{"compound": "tetragonal InNi2Ti2Sb", "space_group": "P-4m2", "method": "HSE06", "calculated least direct gap [eV]": 0.55}
{"compound": "tetragonal PtPbF4", "space_group": "I4/mcm", "method": "HSE06", "calculated least direct gap [eV]": 3.72}
{"compound": "triclinic ordered Ta0.5Nb0.5S3", "space_group": "P-1", "method": "HSE06", "calculated least direct gap [eV]": 1.33}
{"compound": "Au2S", "space_group": "Pn-3m", "method": "HSE06", "calculated least direct gap [eV]": 2.81}